Calculated properties

With HSE06-D3(BJ)//r2SCAN+rVV10, we obtain for the reaction O-H* + MoCl5 → O-MoCl4* + HCl at a full inhibitor layer of butyl(dimethylamino)dimethylsilane (bound by SiMe2(nBu)(NMe2) + H* → SiC6H15* + C2H7N; 2.1 per nm²), less one molecule per cell, on non-crystalline SiO₂ with 4.1 surface OH groups per square nanometer (in-plane cell area 1.45 nm²) (remark: not checked against measurements; one patch of a glass that a learned potential made; the slab has a lower form) an energy of the transition state with respect to the separated reactants of -0.08 eV, a reaction barrier from the adsorbed state of 0.79 eV, an ETS(inhibited) − ETS(uninhibited), each at its best site of 0.43 eV, a ΔE, separated reactants → adsorbed products of -0.81 eV and an overall reaction energy, separated reactants to separated products of -0.45 eV.

Calculations on the reaction Hf(NMe2)4 → C8H23HfN4* + H* (by C-H scission; Hf(NMe2)4 = tetrakis(dimethylamido)hafnium) at a full inhibitor layer of thiophene (bound by thiophene → C4H4S*; 2.5 per nm²) on clean (0001) surface of ruthenium (in-plane cell area 1.57 nm²) with optB88-vdW//r2SCAN+rVV10 (remark: not checked against measurements) yield an energy of the transition state with respect to the separated reactants of -0.51 eV, a reaction barrier from the adsorbed state of 0.58 eV, an ETS(inhibited) − ETS(uninhibited), each at its best site of 2.22 eV and a ΔE, separated reactants → adsorbed products of -0.68 eV.

With rev-vdW-DF2//r2SCAN+rVV10, we obtain for the reaction aniline → NHPh* + H* (by N-H scission, opening one of the surface's Si-N bonds) on a-Si₃N₄ with an areal density of 4.3 per nm² for NH₂ and 4.3 per nm² for NH (in-plane cell area 1.16 nm²) (remark: r2SCAN+rVV10 missed its lab check on barriers; its edge-sharing tetrahedra may be unusually reactive; one patch of a glass that a learned potential made; the slab has a lower form) an energy of the transition state with respect to the separated reactants of 0.71 eV.

Calculations on the reaction Hf(NMe2)4 → Hf(NMe2)3* + NMe2* (Hf(NMe2)4 = tetrakis(dimethylamido)hafnium) at a full inhibitor layer of butanethiol (bound by BuSH → C4H9S* + ½ H2; 5.6 per nm²) on clean (110) surface of copper (in-plane cell area 1.08 nm²) with r2SCAN+rVV10 (remark: not checked against measurements; a surface atom is drawn up, over an unknown barrier; from a constrained structure, not a true saddle; the inhibitors move aside, over an unknown barrier) yield an energy of the transition state with respect to the separated reactants of 3.62 eV and a reaction barrier from the adsorbed state of 4.17 eV.

Calculations on the reaction O-H* + Ru(tmm)(CO)3 → O-Ru(CO)3(tmm·H)* (Ru(tmm)(CO)3 = tricarbonyl(trimethylenemethane)ruthenium) at a full inhibitor layer of acetic acid (bound by AcOH + OH* → C2H3O2* + H2O; 6.7 per nm²), less one molecule per cell, on amorphous HfO2 with 6.7 OH per nm² (1.19 nm² cell) with optB88-vdW//r2SCAN+rVV10 (remark: not checked against measurements; a surface atom is drawn up, over an unknown barrier; an unconfirmed saddle; one patch of a glass that a learned potential made) yield an energy of the transition state with respect to the separated reactants of 0.75 eV, a reaction barrier from the adsorbed state of 1.44 eV and an ETS(inhibited) − ETS(uninhibited), each at its best site of 0.49 eV.

With r2SCAN on r2SCAN+rVV10 geometries, we obtain for the reaction Al-O + H2O → Al-OH + H-O of one molecule with one Al-O bond in amorphous Al2O3 (at one 1.79 Å bond picked as typical, with the attacked Al bonded to 4 O, and the leaving O to 3 Al at angles of 125° and 134° to the bond) (remark: barely checked against measurements; a learned potential made the glass; other bonds change too; probably about 0.2 eV too low, to judge by coupled cluster on molecules; the search is unsure in glasses with a metal; the attacked bond doesn't fully break) an E(TS) − E(free molecule) − E(empty glass) of 2.39 eV.

With rev-vdW-DF2//r2SCAN+rVV10, we obtain for the reaction HfCp(OMe)3 → C8H13HfO3* + H* (by C-H scission; HfCp(OMe)3 = (cyclopentadienyl)trimethoxohafnium) at a full inhibitor layer of butanethiol (bound by BuSH → C4H9* + S* + ½ H2; 2.7 per nm²) on clean (110) surface of tungsten (in-plane cell area 1.48 nm²) (remark: not checked against measurements) an energy of the transition state with respect to the separated reactants of 0.47 eV, a reaction barrier from the adsorbed state of 1.23 eV, an ETS(inhibited) − ETS(uninhibited), each at its best site of 3.14 eV and a ΔE, separated reactants → adsorbed products of -0.62 eV.